{"formula": "MnB4", "sg": "Immm", "xc": "HISS", "density of states N(E) averaged over approximately E_F ± 0.2 eV [states/eV per atom]": 0.048, "spin polarisation in the vicinity of the Fermi level [%]": -13.44, "largest local spin magnetic moment μ_spin [μ_B]": 0.826}